First-principles data

Within GGA-PBE, the high-k/metal gate stack of TiN, 1.8 nm HfO₂ and 0.4 nm interfacial SiO₂ whose cap plane contains 1 Sc, oxygen plane 3 N and contact plane 4 Ru is found to have a work of separation W_sep of 5.77 J/m^2.

Within GGA-PBE, the CoSi₂–Si junction (A orientation, doping density 2.5 × 10²⁰ cm⁻³, P fraction 1/3 in plane 0) is found to have a work of separation W_sep of 2.40 J/m^2.